[DFT (PBEsol)] CaTcF6 (R-3, no. 148), -1% (0001) biaxial strain: lattice constant a = 5.823 Å, lattice constant c = 14.63 Å, density = 2.922 g/cm³, mean distance to the nearest neighbour = 1.963 Å, shortest distance from Tc to its first shell of neighbours = 1.925 Å, longest distance from Tc to its first shell of neighbours = 1.925 Å
[DFT (r2SCAN)] ordered Sn0.25Ge0.75Se0.75Te0.125S0.125 (Imm2, no. 44): lattice constant a = 8.152 Å, lattice constant b = 8.176 Å, lattice constant c = 11.75 Å, density = 5.542 g/cm³, mean distance to the nearest neighbour = 2.619 Å
[r2SCAN+D3(BJ)] PtSn2Nb2S10 (P-3m1, no. 164), at a pressure of 6 GPa: lattice constant a = 3.470 Å, lattice constant c = 26.70 Å, density = 5.599 g/cm³, mean distance to the nearest neighbour = 2.465 Å, shortest distance from Sn to its first shell of neighbours = 2.506 Å, longest distance from Sn to its first shell of neighbours = 2.506 Å
[hybrid DFT (HSE06)] Pb6SSe4Te (P3m1, no. 156), +1.2% (0001) biaxial strain: lattice constant a = 4.430 Å, lattice constant c = 21.19 Å, density = 7.923 g/cm³, mean distance to the nearest neighbour = 3.090 Å, shortest distance from S to its first shell of neighbours = 3.030 Å, longest distance from S to its first shell of neighbours = 3.030 Å